CdP2 (space group Pna21), (010) surface, 11.0 Å film / DFT-PBE / surface formation energy 0.66 J m⁻²